Calculations on a Zn atom (neighbours O at 1.90, 1.97 and 2.03 Å; H at 1.71 Å; nearest metal Ga at 2.93 Å; 1.71 Å from the defect) at an O vacancy holding two H (charge 0; as two H on metals; the missing O was bonded to 2 In, 1 Ga and 1 Zn; nearest metals In at 2.1 Å, Zn at 2.2 Å, Ga at 2.3 Å, In at 2.6 Å and Zn at 3.0 Å) in amorphous InGaZnO4 with r²SCAN (remark: not checked against measurements; a learned potential made the glass; with the core hole its sign may differ) yield a Zn 1s binding energy shift without final-state effects, relative to the Zn average in the defect-free film of 0.74 eV and an initial-state contribution to the Zn 1s binding energy shift, referenced to the same atom with no defect present of 0.65 eV. With transition-state theory on rev-vdW-DF2//r²SCAN+rVV10, we obtain for the reaction SnH4(g) + H* → SnH3* + H2(g) (exchange with a surface group; the two bonds swap partners) at a surface Ge atom on H-covered Ge(110) (1.36 nm² cell) (remark: not checked against measurements) a log10 of the gas-surface reaction rate in s⁻¹ per free site at a reactant gas pressure of 1 Torr and 300 °C of -8.8, a log10 of the gas-surface reaction rate in s⁻¹ per free site at a reactant gas pressure of 1 Torr and 400 °C of -7.0 and a log10 of the gas-surface reaction rate in s⁻¹ per free site at a reactant gas pressure of 1 Torr and 500 °C of -5.6. With a mean-field microkinetic model on rev-vdW-DF2 (worse than guessing on published processes), we obtain for the (EtCp)Ir(CO)2/O2/H2 three-step thermal ALD process for Ir on Ir(111) (doses: 10 Pa for 2 s then 100 Pa for 10 s then 100 Pa for 10 s, with 5 s purges) (remark: this model missed its lab check; the precursor already loosens a ligand as it lands; the model has no sink for the precursor's carbon, so any that stays limits growth; by-products leave only because the model's crowding weakens their binding; self-limited growth; the outcome rests on a by-product's vapour pressure, which is very unsure) a net growth per cycle (GPC) of Ir at 400 °C of 19 atoms/nm². With rev-vdW-DF2//r²SCAN+rVV10, we obtain for atomic H adsorbed on 4H-SiC(0001), with one H on each top Si atom (coverage 1.02 per nm², reacted: H2 (with H from the surface, unbound)) (remark: not checked against measurements; other products may be lower) a reactive adsorption energy relative to the gas-phase molecule (negative = exothermic) of -0.88 eV. Calculations on the reaction Mo(CH2CHCH2)2* → Mo(CH2CHCH2)* + CH2CHCH2* on Mo(110) with harmonic transition-state theory on rev-vdW-DF2 (remark: this method missed its lab check on barriers) yield a log10 k_fwd (s⁻¹) at 200 °C of 2.2, a log10 k_fwd (s⁻¹) at 300 °C of 4.2, a log10 k_fwd (s⁻¹) at 400 °C of 5.5 and a common logarithm of the rate constant of the back reaction in s⁻¹ per site, at 300 °C and unit coverages of 6.9. Calculations on an isolated pair of neutral B and K atoms (lowest electronic state found, the interaction energy over the bare nuclei's repulsion) with scalar-relativistic r²SCAN (remark: not checked against measurements) yield a screening function of the repulsive pair potential at 0.07 Å of 0.622, a screening function of the repulsive pair potential at 0.1 Å of 0.527, a screening function of the repulsive pair potential at 0.125 Å of 0.464, a screening function of the repulsive pair potential at 0.15 Å of 0.414, a screening function of the repulsive pair potential at 0.2 Å of 0.335 and a screening function of the repulsive pair potential at 0.25 Å of 0.271. Calculations on substitutional F at the O site in a-InGaZnO with In:Ga:Zn = 3:1:2 (In–O bond distances of 2.03, 2.05 and 2.08 Å at this oxygen site before the defect is introduced) with DD-PBE0 (remark: a learned potential made the glass; not checked against measurements; one site in one model) yield an E_CBM - E(+/−) of -0.56 eV. Calculations on gaseous Au(CNMe) (name: (methyl isocyanide)gold) with binary-encounter-Bethe (BEB) theory on Hartree-Fock orbitals with an ωB97M-V threshold (remark: not checked against measurements; Hartree-Fock's electronic state may differ from DFT's) yield a total ionization cross section at an incident electron energy of 50 eV of 11.7 Å², a total ionization cross section at an incident electron energy of 70 eV of 12.3 Å², a total ionization cross section at an incident electron energy of 100 eV of 12.1 Å², a total ionization cross section at an incident electron energy of 200 eV of 9.79 Å², a total ionization cross section at an incident electron energy of 500 eV of 5.89 Å² and a total ionization cross section at an incident electron energy of 1000 eV of 3.61 Å².